{"compound": "iPrOH adsorbed on aminated monoclinic HfO2(001), with 3.8 bridging NH2 and 3.8 bridging OH per nm²", "system": "undissociated, 0.95 molecules/nm²", "method": "r²SCAN+rVV10", "remark": "the surface is metastable, as it has a lower form", "shortest bond length between an O atom of the adsorbate and an Hf atom of the surface [angstrom]": 2.38, "shortest O-H···O hydrogen bond length, from the adsorbate's H to the acceptor [angstrom]": 1.82, "maximum adsorption-induced O–H bond length change [angstrom]": 0.028, "maximum adsorption-induced C–O bond length change [angstrom]": 0.011}